Computed values

[r2SCAN+rVV10] β-Mg2Si, magnesium-site niobium (NbMg), 3.85% Nb-doped (remark: doubtful: the moment doesn't fit the electron count, so bands are partly filled on this k-mesh): total spin magnetic moment of the cell = 2.249 μB, maximum site-projected spin moment = 1.271 μB
[DFT (PBEsol)] In4Al2P5As (Pmm2, orthorhombic), aluminum-site lead (PbAl) (site 1 of 2), sublattice concentration 1/4 (remark: doubtful): total spin magnetic moment of the cell = 0.038 μB, maximum site-projected spin moment = 0.005 μB
[r2SCAN meta-GGA] BaLaAgS3 (barium lanthanum silver sulfide) (C2/m, monoclinic), neutral lanthanum-on-silver antisite (LaAg), 36-atom supercell (remark: doubtful: the moment doesn't fit the electron count, so bands are partly filled on this k-mesh): total spin magnetic moment of the cell = 1 μB, maximum site-projected spin moment = 0.168 μB
[rVV10] Fe2Ge3 (iron germanide) (P-4c2, tetragonal), germanium-site bismuth (BiGe) (5-fold site), sublattice concentration 1/24: total spin magnetic moment of the cell = 0.999 μB, maximum site-projected spin moment = 0.385 μB
[r2SCAN+rVV10] YGaF6 (yttrium gallium fluoride) (Fm-3m, cubic), neutral missing fluorine atom (VF), 32-atom supercell: total spin magnetic moment of the cell = 1 μB, maximum site-projected spin moment = 0.153 μB
[HSE06 hybrid DFT] ordered Cd0.5Zn0.5S0.8Se0.2 (Cm, monoclinic), selenium-site bismuth (BiSe) (site 2 of 2), sublattice concentration 1/4 (remark: doubtful): total spin magnetic moment of the cell = 0.000 μB, maximum site-projected spin moment = 0.000 μB
[MS1] Ni3V2O8 (Cmce), Hf substituting for V, 1 in 4: total spin magnetic moment of the cell = 11 μB, maximum site-projected spin moment = 1.645 μB
[r2SCAN meta-GGA] ordered Na0.5Li0.5SnBr3 (R3, rhombohedral), neutral missing bromine atom (VBr) (site 2 of 2), 30-atom supercell: total spin magnetic moment of the cell = 1 μB, maximum site-projected spin moment = 0.271 μB